Calculations on orthorhombic Ba2Co4Si5 (Cmcm) with r²SCAN yield a net moment of 0.0 μB per atom.
With r²SCAN, we obtain for orthorhombic La2Pd5Ga3 (Ibam) a nearest neighbours (Pd–Ga) of 2.51 Å and a nearest neighbours (La–Pd) of 2.97 Å.
Calculations on monoclinic C13H13BrN2O5 (P21) with r2SCAN+rVV10 yield a hole mass (at 2° from c) of 4.9 m_e and a hole mass (at 2° from the normal to the bc plane) of 24 m_e.
Calculations on cubic CaLaAuSn (F-43m) with r²SCAN yield a shear modulus of 24.2 GPa, a Young's modulus of 63.5 GPa, a Poisson ratio of 0.31, a density of 7.38 g/cm³, a hydrostatic bulk modulus of 55.7 GPa and a universal anisotropy index of 0.08.
With r2SCAN+rVV10, we obtain for monoclinic C4H10Cl4O2W (Cc) an elastic constant (C44) of 5.9 GPa, an elastic constant (C55) of 5.4 GPa, an elastic constant (C66) of 5.2 GPa, an elastic constant (C15) of 0.7 GPa, an elastic constant (C25) of 1.1 GPa and an elastic constant (C35) of 0.3 GPa.
With r²SCAN, we obtain for tetragonal CeHgV2O8 (I-4m2) a mean electron mass of 44.00 electron masses.
Calculations on rhombohedral Sc4CoCu2Zn (R-3m) with r²SCAN yield a permittivity at 633 nm (ε1) of -0.15 and a permittivity at 633 nm (ε2) of 11.
Calculations on Na2CrCl6 (P21/c) with HSE yield a calculated least direct gap of 1.28 eV.